Computed values

compound & symmetry & method & mean atomic volume [Å3/atom] \\
\hline
YPd₂Al₃ & P6/mmm & r²SCAN & 17 \\